Task: estimate the DFT-LDA result for fluorine incorporated on the oxygen sublattice (site 2 of 3) in monoclinic GeS2O8 in C2/m (site fraction 1/24).
Answer: net μ_spin per cell 1 μB and largest atomic spin magnetic moment 0.253 μB

Task: estimate the r2SCAN meta-GGA result for Fe substituting for Ni in Pt7Ni in Fm-3m (1 in 4) (remark: doubtful).
Answer: substitution energy E_sub -1.07 eV